Simulation summary

DFT (LDA) predicts that SnHgLi2SeTe3 in Cm, No. 8 (+1.6% uniaxial strain along [010]) has a strain energy of 0.897 meV per atom and a uniaxial stress (tension positive) of 0.617 GPa.
DFT-PBEsol predicts that wurtzite InAs in P63mc (+1% uniaxial strain along [11-20]) has a strain energy of 0.486 meV per atom and a uniaxial stress (tension positive) of 0.679 GPa.
MACE-MPA-0 (machine-learned potential) predicts that rhombohedral FeLaO3 in R-3c, No. 167 (+2.4% biaxial strain in the (0001) plane, other dimensions held) has a strain energy of 18.44 meV per atom and an avg. in-plane stress (+ = tension) of 9.346 GPa.
DFT (LDA) gives NaRb2P in P63/mmc, No. 194 (+1.5% biaxial strain in the (0001) plane, other dimensions held) a strain energy of 2.134 meV per atom and an avg. in-plane stress (+ = tension) of 0.711 GPa.